Simulation summary

[r²SCAN+rVV10] Hf0.27Ta0.27Zr0.24La0.22O2.025 glass (remark: a learned potential made the glass): material density = 7.416 g/cc, Young's modulus of elasticity = 119 GPa, average cation coordination number = 6.51, average nearest-neighbor bond length = 2.182 Å, ΔEf = -3.55 eV atom⁻¹
[r²SCAN+rVV10] Al0.69Ge0.14Si0.09B0.08O1.615 glass (remark: a learned potential made the glass): material density = 3.256 g/cc, Young's modulus of elasticity = 127 GPa, average cation coordination number = 4.48, average nearest-neighbor bond length = 1.775 Å, ΔEf = -2.89 eV atom⁻¹
[r²SCAN+rVV10] amorphous Al65Sr35 oxynitride with 31% N (remark: a learned potential made the glass): material density = 3.663 g/cc, Young's modulus of elasticity = 102 GPa, average cation coordination number = 4.89, average nearest-neighbor bond length = 2.188 Å, ΔEf = -2.58 eV atom⁻¹
[a learned potential] amorphous Sr51Si49 oxynitride with 40% N: mass density ρm = 3.785 g/cc, number density n = 66.08 atoms/nm³, average cation coordination number = 5.392
[r²SCAN with HSE06's shift] Ti0.62Ge0.33Zr0.05O2 glass (remark: a learned potential made the glass): calculated Tauc gap energy ET = 4.28 eV, refractive index at 633 nm = 2.104
[r²SCAN+D3] Ge0.18Si0.16As0.13Te0.435Se0.095 glass (remark: a learned potential made the glass): formation energy E_f = 0.00117 eV atom⁻¹
[r2SCAN meta-GGA] Si0.52Zn0.22Ca0.16P0.1O1.67 glass (remark: a learned potential made the glass): low-frequency dielectric constant = 6.40
[r²SCAN with HSE06's shift] Sn0.76Mg0.24O1.76 glass (remark: a learned potential made the glass): calculated Tauc gap energy ET = 2.59 eV, refractive index at 633 nm = 2.003